First-principles data

With r2SCAN meta-GGA, we obtain for half-Heusler NbIrGe (F4̄3m, cubic) an energy offset between the first and second valence bands of 0.00 eV.
With r2SCAN meta-GGA, we obtain for the potassium lanthanum neodymium oxide K₃La₂NdO₆ (C2/m, monoclinic) a me* of 0.80 m_e.
Calculations on the Mn-Ni-Pt compound MnNi₄Pt₄ (I4/mmm, tetragonal) with r2SCAN meta-GGA yield an absolute local spin moment on Mn including SOC of 3.67 μB, an absolute local spin moment on Ni including SOC of 0.87 μB, an absolute local spin moment on Pt including SOC of 0.27 μB and a total spin magnetic moment with spin-orbit coupling of 7.96 μB per formula unit.
Calculations on the barium bismuth zinc oxide Ba₃Bi₂ZnO₉ (P3̄m1, trigonal) with r2SCAN meta-GGA yield a NN Bi–O separation of 2.06 angstrom, a NN Zn–O separation of 2.09 angstrom and a NN Ba–O separation of 2.93 angstrom.
With r2SCAN meta-GGA, we obtain for the nickel tin telluride Ni₆SnTe₂ (I4mm, tetragonal) a Fermi-level DOS projected onto Ni 3d orbitals (per eV per Ni atom) of 0.59, a Fermi-level DOS projected onto Sn 5s orbitals (per eV per Sn atom) of 0.026, a Fermi-level DOS projected onto Sn 5p orbitals (per eV per Sn atom) of 0.27, a Fermi-level DOS projected onto Te 5s orbitals (per eV per Te atom) of 0.027 and a Fermi-level DOS projected onto Te 5p orbitals (per eV per Te atom) of 0.41.
With r2SCAN+rVV10, we obtain for FrKPo₄ (P4/mmm, tetragonal) an ε″ (interband, 0.5 eV) of 2.1, an ε″ (interband, 0.75 eV) of 0.54, an ε″ (interband, 1 eV) of 0.27, an ε″ (interband, 1.25 eV) of 0.18, an ε″ (interband, 1.5 eV) of 0.14 and an ε″ (interband, 2 eV) of 0.12.
Calculations on C₁₁H₁₆Cl₄ (P2₁, monoclinic) with r2SCAN+rVV10 yield an energy offset between the first and second valence bands of 0.00 eV.
With r2SCAN meta-GGA, we obtain for W2NiB2 (P4/mbm) a Vzz(W) of -9.13 ×10²¹ V/m², a ηQ(W) of 0.18, a Vzz(Ni) of -2.21 ×10²¹ V/m², a ηQ(Ni) of 0.00, a Ni NQCC (absolute value) of 8.66 MHz and a highest-frequency Ni NQR line of 4.33 MHz.
With r2SCAN meta-GGA, we obtain for the In-Ga-Sn compound In₆GaSn₅ (Immm, orthorhombic) a 5s-projected electron count per In site in the occupied bands of 1.3, a barycentre of the filled part of the In 5s band referenced to the Fermi energy of -4.57 eV, a 5p-projected electron count per In site in the occupied bands of 1.6, a barycentre of the filled part of the In 5p band referenced to the Fermi energy of -3.84 eV, a 4s-projected electron count per Ga site in the occupied bands of 1.3 and a barycentre of the filled part of the Ga 4s band referenced to the Fermi energy of -5.74 eV.
With r2SCAN meta-GGA, we obtain for the Ti-Ru-Ga compound Ti₂Ru₃Ga (P4/mmm, tetragonal) a NN Ti–Ru separation of 2.62 angstrom and a NN Ru–Ga separation of 2.63 angstrom.
With r2SCAN meta-GGA, we obtain for MgCrIr4Ga2 (P4/mmm) a mean Bader basin volume V_Bader of Mg of 4.6 Å^3, a mean Bader basin volume V_Bader of Cr of 8.8 Å^3, a mean Bader basin volume V_Bader of Ir of 19.3 Å^3 and a mean Bader basin volume V_Bader of Ga of 10.2 Å^3.
Calculations on skutterudite iridium triphosphide with r2SCAN shifted to the HSE06 gap yield a long-wavelength limit of the optical refractive index n∞ of 3.46, an optical permittivity ε_opt of 12.0, a RI at 589 nm of 3.84, a photon energy at which the direct absorption coefficient reaches 1 μm⁻¹ of 2.04 eV, a theoretical absorption onset relative to the band gap of 1.32 eV and a photon energy at which the direct absorption coefficient reaches 10 μm⁻¹ of 3.00 eV.